{"formula": "a-SiO₂ with a surface OH coverage of 4.1 per nm²", "case": "reaction O-[C5H13O2Si]* + Hf(NMe2)4 → O-Hf(NMe2)3* + [C5H13O2Si]NMe2 (Hf(NMe2)4 = tetrakis(dimethylamido)hafnium) at a full inhibitor layer of trimethoxy(propyl)silane (bound by Si(nPr)(OMe)3 + H* → SiC5H13O2* + CH4O; 2.8 per nm²), at a gas pressure of 10 Pa, in a 1.45 nm² simulation cell", "xc": "transition-state theory on rev-vdW-DF2//r²SCAN+rVV10", "remark": "not checked against measurements; one patch of a glass that a learned potential made; the slab has a lower form; with estimated vibrations", "log10 of the net turnover frequency in s⁻¹ at 150 °C, neglecting competing reactions": -35.2, "log10 of the net turnover frequency in s⁻¹ at 250 °C, neglecting competing reactions": -29.5, "log10 of the net turnover frequency in s⁻¹ at 350 °C, neglecting competing reactions": -25.6}